Q: What does r2SCAN give for ScGa2AlN4 (space group Pm) (at 2 GPa) (remark: doubtful)?
A: The directional harmonic mean hole mass ⟨1/mh*⟩⁻¹ is 0.661 m_0.

Q: What does PBEsol give for RaPbCl6 (space group R-3)?
A: The directional harmonic mean hole mass ⟨1/mh*⟩⁻¹ is 1.947 m_0.

Q: What does PBEsol give for rocksalt NaF (space group Fm-3m) ((001) in-plane biaxial strain of +1.6%, no out-of-plane cell relaxation)?
A: The directional harmonic mean hole mass ⟨1/mh*⟩⁻¹ is 2.393 m_0, the E_strain is 1.648 meV atom⁻¹ and the mean in-plane normal stress in the tension-positive convention is 1.815 GPa.

Q: What does r2SCAN give for GaAl4As5 (space group I-4m2) (-1% uniaxial strain along [110])?
A: The directional harmonic mean hole mass ⟨1/mh*⟩⁻¹ is 0.274 m_0, the E_strain is 0.593 meV atom⁻¹ and the uniaxial tensile stress (negative in compression) is -0.806 GPa.